DFT results

According to PBE+D3(BJ), MoVS₂Se₂ in No. 156 has a net spin moment of 0.1 μB per atom.

At the DFT-LDA level, CoNiSi in No. 216 (remark: doubtful) shows a net spin moment of 0.2 μB per atom.

According to DFT (PBEsol), KLiMn₃Se₆ in No. 5 (P = 12 GPa) has a net spin moment of 0.1 μB per atom.

At the LDA (VWN) level, LaMnCu₂ in No. 123 (remark: not the ground state) shows a net spin moment of 1.0 μB per atom.

At the DFT (PBEsol) level, SrCr₂As₂ in No. 139 shows a net spin moment of 0.0 μB per atom.

At the PBE+U level, Na₁₁Li₃Mn₂O₉ in No. 143 shows a net spin moment of 0.4 μB per atom.

According to optB88-vdW, CoAg in No. 187 has a net spin moment of 0.8 μB per atom.

According to WC, diiron arsenide in No. 129 has a net spin moment of 1.1 μB per atom.